Simulation summary

| crystal | space group | system | method | result |
|---|---|---|---|---|
| ReV | Imma | - | HSE03 | bulk modulus 314 GPa |
| AuCa2Co3 | R-3m | - | MACE-MPA-0 (machine-learned potential) | C44 36.40 GPa; VRH Poisson's ratio 0.298; polycrystalline longitudinal sound velocity 4.193 km/s; polycrystalline transverse sound velocity 2.248 km/s; θ_D from elastic constants 290.5 K |
| Se2W5 | I4/mmm | - | HSE06+D3(BJ) | E_f 0.08 eV atom⁻¹ |
| AlLa2Pd4Pt2 | C2/m | +2.4% [001] uniaxial strain | PBEsol | electronic density of states near the Fermi level (within about 0.2 eV) 0.371 states/eV per atom; total energy per atom referenced to zero strain 3.704 meV atom⁻¹; uniaxial normal stress (compression negative) 2.690 GPa |
| Pb7SnSe8 | Fm-3m | on the lattice of Pb7SnS8 | r2SCAN | avg. NN distance r_NN 2.964 Å; mean Se-site bond distance (CN = 6) 2.978 Å |
| YTaN2O | Ima2 | - | PBEsol | atomic volume 12.2 Å³/atom |
| GeNi3RuSi | P-6m2 | - | r2SCAN | 589 nm reflectivity 53.45 %; n(589 nm) 2.466; extinction coefficient k at 589 nm 3.029; n(193 nm) 2.366; extinction coefficient k at 193 nm 2.256 |
| palladium(II) fluoride (PdF2) | Fm-3m | - | r2SCAN | calculated bandgap energy 0.00 eV |